DFT results

compound & space group & system & functional & remark & ²⁹Si Fermi contact term [MHz] & axial component b of the ²⁹Si hyperfine tensor (A∥ = a + 2b) [MHz] \\
\hline
diamond cubic Si & Fd-3m & Bi on Si's site next to S on Si's site, charge 0, spin 1/2, about Cs symmetry, nucleus: Si with 4 Si at 2.34 to 2.36 Å, 5.82 Å from the atom with the most spin, mean of 2 alike & HSE06 & probably depends on the cell's size; the isotropic part lacks core polarization & -18.9 & -0.41 \\
β-silicon nitride & P6$_3$/m, No. 176 & Pd-on-Si substitution ($\mathrm{Pd_{Si}}$), charge 0, spin 1, about C1 symmetry, nucleus: Si with 4 N at 1.68 to 1.74 Å, 3.07 Å from the atom with the most spin & DD-PBE0 on HSE06 geometries & the ground state is unsure; the isotropic part lacks core polarization & 2.57 & -0.54 \\
zinc-blende SiGe & F-43m & interstitial Mn, an ordered alloy, charge +2, spin 5/2, about Td symmetry, nucleus: Si with 4 Ge at 2.40 to 2.47 Å and 1 Mn at 2.51 Å, 2.51 Å from the atom with the most spin, mean of 4 alike & PBEsol on HSE06 geometries & the isotropic part lacks core polarization & 3.20 & 1.04 \\
4H-silicon carbide & P6$_3$mc, No. 186 & S-on-C substitution paired with a vanadium-on-Si substitution, 4H polytype, charge +1, spin 1, on the quasi-cubic site of C and the quasi-cubic site of Si, about C3v symmetry, nucleus: Si with 4 C at 1.85 to 1.93 Å, 2.71 Å from the atom with the most spin, mean of 3 alike & PBEsol on HSE06 geometries & the isotropic part lacks core polarization & -20.9 & -0.83 \\
α-quartz silica & - & Ga–Zr complex ($\mathrm{Ga_{Si}}$–$\mathrm{Zr_{Si}}$), charge 0, spin 1/2, about C1 symmetry, nucleus: Si with 4 O at 1.60 to 1.62 Å, 3.46 Å from the atom with the most spin & PBEsol on HSE06 geometries & HSE06, which gave the structure, may spread the hole too far; the isotropic part lacks core polarization & 12.0 & -0.70 \\
tetragonal hafnium silicate (HfSiO$_4$) & I4$_1$/amd, No. 141 & F–P complex ($\mathrm{F_{O}}$–$\mathrm{P_{Si}}$), charge -1, spin 1/2, about C1 symmetry, nucleus: Si with 4 O at 1.66 to 1.74 Å and 1 P at 2.45 Å, 2.45 Å from the atom with the most spin & HSE06 & this charge is never the stable one; the isotropic part lacks core polarization & -34.9 & -4.22 \\
sinoite (disilicon dinitride oxide) & - & C–N complex ($\mathrm{C_{N}}$–$\mathrm{N_{O}}$), charge +1, spin 1/2, about C1 symmetry, nucleus: Si with 4 N at 1.69 to 1.87 Å, 1.87 Å from the atom with the most spin & PBEsol on HSE06 geometries & the isotropic part lacks core polarization & 11.4 & -0.64 \\